We ran DFT (r2SCAN) on P incorporated on the In sublattice (P_In) in bixbyite In2O3 (charge +2, on the In site with 6 O at 2.13 to 2.23 Å, atom: In with 6 O at 2.08 to 2.60 Å, 3.8 Å from the defect) and found that its ground-state q_Bader(In) is 1.91 e and its change in In Bader charge relative to the perfect crystal is -0.02 e.